DFT results

indium zinc oxide (amorphous, 1 In per 2 Zn), Zn atom (bonded to 4 O; 2.50 Å from the defect) at an O vacancy (charge +2; the missing O was bonded to 2 In and 2 Zn; nearest metals In at 2.4 Å, In at 2.4 Å, Zn at 2.5 Å, Zn at 2.5 Å and Zn at 2.8 Å) by LAK on r²SCAN geometries (remark: such values missed their lab check; a learned potential made the glass; includes a lasting rearrangement of the glass) -> ⁶⁷Zn quadrupolar coupling constant C_Q -34.2 MHz
gallium zinc oxide (amorphous, 1 Ga per 5 Zn), Zn atom (bonded to 4 O at 1.91 to 2.14 Å), melt-quench model no. 3, without defects by LAK on r²SCAN geometries (remark: such values missed their lab check; a learned potential made the glass) -> ⁶⁷Zn quadrupolar coupling constant C_Q 45.3 MHz
indium zinc oxide (amorphous, 1 In per 5 Zn), Zn atom (bonded to 4 O at 1.95 to 2.11 Å), melt-quench model no. 4, without defects by LAK on r²SCAN geometries (remark: such values missed their lab check; a learned potential made the glass) -> ⁶⁷Zn quadrupolar coupling constant C_Q 30.1 MHz
amorphous In-Ga-Zn oxide (In:Ga:Zn = 1:3:6), Zn atom (bonded to 4 O; 2.53 Å from the defect) at an O vacancy holding two H (charge +2; as one H on metal and a hydroxyl; the missing O was bonded to 2 Ga and 1 Zn; nearest metals Ga at 1.8 Å, Ga at 1.9 Å, Zn at 2.6 Å, Zn at 3.2 Å and Ga at 3.4 Å) by LAK on r²SCAN geometries (remark: such values missed their lab check; a learned potential made the glass; the sign means little, as η is near 1) -> ⁶⁷Zn quadrupolar coupling constant C_Q -30.3 MHz
amorphous In-Zn oxide (In:Zn = 1:1), Zn atom (bonded to 4 O at 1.93 to 2.00 Å), defect-free, quenched sample 7 by LAK on r²SCAN geometries (remark: such values missed their lab check; a learned potential made the glass) -> ⁶⁷Zn quadrupolar coupling constant C_Q 17.2 MHz
amorphous Ga-Zn oxide (Ga:Zn = 1:2), Zn atom (bonded to 3 O; to 4 O without the defect; 1.45 Å from the defect) at an O vacancy (charge 0; the missing O was bonded to 4 Zn; nearest metals Zn at 1.4 Å, Zn at 1.4 Å, Zn at 1.7 Å, Zn at 3.1 Å and Zn at 3.4 Å) by HSE06 on r²SCAN geometries (remark: such values missed their lab check; a learned potential made the glass) -> ⁶⁷Zn quadrupolar coupling constant C_Q 15.3 MHz
amorphous Ga-Zn oxide (Ga:Zn = 1:1), Zn atom (bonded to 4 O at 1.92 to 2.07 Å) (the higher in coupling of 2 such), defect-free, quenched sample 6 by LAK on r²SCAN geometries (remark: such values missed their lab check; a learned potential made the glass) -> ⁶⁷Zn quadrupolar coupling constant C_Q 23.1 MHz